{"compound": "Ti", "space_group": "P63/mmc", "system": "Cr migration by the interstitial mechanism", "method": "r2SCAN meta-GGA", "Cr magnetic moment in the lowest-energy configuration [Bohr magnetons]": 0, "relaxation volume Ω_rel of the lowest-energy state [Å^3]": 13.6, "shortest Cr-Ti distance in the lowest-energy state [angstrom]": 1.93}
{"compound": "Ti₅Si₃", "space_group": "P6₃/mcm, No. 193", "system": "Crᵢ diffusion", "method": "RPBE on r2SCAN geometries", "magnetic moment of Cr at the transition state [Bohr magnetons]": 0}
{"compound": "ZrSi₂", "space_group": "Cmcm, No. 63", "system": "Cr diffusion via vacancies, on Zr's site, paired with a Zr vacancy, axes c < a < b", "method": "RPBE on r2SCAN geometries", "Cr magnetic moment in the lowest-energy configuration [Bohr magnetons]": 1.95}
{"compound": "RuSi", "space_group": "Pm-3m, No. 221", "system": "Crᵢ diffusion", "method": "r2SCAN meta-GGA", "Cr magnetic moment in the lowest-energy configuration [Bohr magnetons]": 2.78, "relaxation volume Ω_rel of the lowest-energy state [Å^3]": 25.6, "shortest Cr-Ru distance in the lowest-energy state [angstrom]": 2.60, "shortest Cr-Si distance in the lowest-energy state [angstrom]": 2.63}
{"compound": "Mo₃Si", "space_group": "Pm-3n, No. 223", "system": "Cr diffusion via vacancies, substituting for Mo, as a complex with a vacant Mo site", "method": "RPBE on r2SCAN geometries", "Cr magnetic moment in the lowest-energy configuration [Bohr magnetons]": 0}
{"compound": "W₂C", "space_group": "P-31m, No. 162", "system": "W-site Cr", "method": "PBEsol on r2SCAN geometries", "local magnetic moment on Cr [Bohr magnetons]": 1.05}
{"compound": "V₂AlC", "space_group": "P6₃/mmc, No. 194", "system": "Cr diffusion via vacancies, substituting for Al, as a complex with a vacant Al site", "method": "optB86b-vdW on r2SCAN geometries", "magnetic moment of Cr at the transition state [Bohr magnetons]": 2.25}